r2SCAN meta-GGA gives AgPtAsS2 (Cmc21) a mean Bader basin volume (Ag) of 20.7 Å³, a mean Bader basin volume (Pt) of 18.0 Å³, a mean Bader basin volume (As) of 16.2 Å³ and a mean Bader basin volume (S) of 21.0 Å³. r2SCAN meta-GGA gives Ag3SeF (P21/c) a hole mass (at 4° from c) of 0.84 m_e, a hole mass (along b) of 1.3 m_e and a hole mass (at 4° from the normal to the bc plane) of 5.9 m_e. r2SCAN meta-GGA gives Sn$_2$Al$_4$Sr$_3$ (P-62m) an interband ε2 (3 eV) of 13 and an interband ε2 (5 eV) of 3.3. r2SCAN meta-GGA gives MoHfMgO$_6$ (P4$_2$nm) an electrons per atom (filled shells, Hf 5d) of 1.6, a band centre from the valence band top (filled shells, Hf 5d) of -3.59 eV, an electrons per atom (filled shells, Mo 4d) of 3.3, a band centre from the valence band top (filled shells, Mo 4d) of -4.70 eV, an electrons per atom (filled shells, O 2p) of 4.9 and a band centre from the valence band top (filled shells, O 2p) of -2.62 eV.